Computed values

## rhombohedral Ag2 In4 Ni1 (R-3m)
SevenNet-0 (machine-learned potential) results
V/N: 22.3 Å³ per atom

## Nb2Pt (I4/mcm), at 12 GPa
r2SCAN+SOC results
V/N: 16.9 Å³ per atom

## rhombohedral Pb5 S4 Te1 (R-3m), ε_biax = +1% in the (11-20) plane
PBE0 results
V/N: 28.4 Å³ per atom

## Ru2Cu (P63/mmc)
r²SCAN results
V/N: 13.2 Å³ per atom